Computed values

a learned potential, on a structure that the potential relaxed and DFT didn't gives MgH10SO8 in P1 a V_MLIP (MLIP-relaxed geometry, not DFT-relaxed) of 8.27 Å³/atom and a ΔE_MLIP vs. competing phases (MLIP-relaxed, not DFT-relaxed) of 36 meV/atom.
optB86b-vdW gives Ba2SbI in R-3m an average volume per atom of 44.6 Å³/atom.
HSE06 predicts that Cr3K2SbO8 in #2 has a band gap narrowing due to parallel spin alignment (HSE06) of 0.42 eV and a HSE06 energy gap of the FM spin configuration of 3.84 eV.
HSE06 predicts that stannite CuZn2InS4 in I-42m has a calculated E_gap of 2.05 eV.
PBE gives TaTiO4 in #65 a net magnetization of 0.13 μ_B/atom.
PBE predicts that trirutile WTaLiO6 has a crystallographic density D_x of 7.41 g/cm3, a decomposition energy ΔE_d (compound minus competing phases) of 6 meV/atom and an E_coh of 6.56 eV/atom.
r2SCAN+rVV10 gives BiCaCsCl6 in #149 an average volume per atom of 36.1 Å³/atom.
GW (G0W0 from r2SCAN) gives strontium hexafluorosilicate in #148 a calculated E_gap of 12.90 eV.
r²SCAN gives BaSiB2O6 in P1 a bulk modulus B of 79 GPa.
r2SCAN+rVV10 predicts that VTl3Se4 in #217 has an average volume per atom of 28.9 Å³/atom.
r²SCAN gives barium pentafluoroaluminate in #63 a calculated E_gap of 8.05 eV.
PBE predicts that MoNa3O3N in #31 has an E_f of -1.58 eV/atom.
r²SCAN gives Zr2RuIn8 in P4/mmm an E_f of -0.27 eV/atom.
r2SCAN+U gives manganese chromate in #65 (remark: the magnetic order is undecided) a largest atomic magnetic moment of 2.66 μB, a magnetization of 1.03 T and an energy of the lowest non-ferromagnetic order relative to the ferromagnetic state of 0.0 meV per magnetic atom. In experiments on Mn0.5Cr0.5O2 (alloy, orthorhombically distorted rutile, CaCl2 type, Pnnm), the saturation moment per atom is 0.107 μB.
r²SCAN gives Cu2CaO3 in #59 a crystallographic density D_x of 4.89 g/cm3, a decomposition energy ΔE_d (compound minus competing phases) of 30 meV/atom and an E_coh of 4.63 eV/atom.
PBE predicts that V2B4O7(BO3) in P321 has a net magnetization of 0.29 μ_B/atom.
PBEsol, quasi-harmonic to first order predicts that BeNi8ThSi4 in #140 has a direction-averaged linear CTE at 300 K from PBEsol of 10.0 ppm/K, a linear thermal expansivity α averaged from 300 K to 1000 K using the PBEsol functional of 11.0 ppm/K, a PBEsol Grüneisen parameter γ at 300 K of 1.90 and a PBEsol temperature derivative of pressure at constant volume at 300 K of 5.91 MPa/K.
r²SCAN gives LiCaP in F-43m an average volume per atom of 19.0 Å³/atom.
r2SCAN+rVV10 predicts that H4P3O2Br7 in #1 has a net magnetization of 0.00 μ_B/atom.
r²SCAN predicts that ThCu2O4 in #88 has a decomposition energy ΔE_d (compound minus competing phases) of 75 meV/atom.
r2SCAN+U gives bismuth niobate in #9 an E_f of -2.39 eV/atom.
r²SCAN predicts that antiperovskite SnSr3O in #221 (non-spin-polarized) has a bulk modulus B of 49 GPa.
PBE predicts that Cs3TeI in #62 has a calculated E_gap of 1.68 eV.
PBE predicts that MnVO4 in C2/c has a crystallographic density D_x of 3.71 g/cm3, a decomposition energy ΔE_d (compound minus competing phases) of -3 meV/atom and an E_coh of 5.69 eV/atom.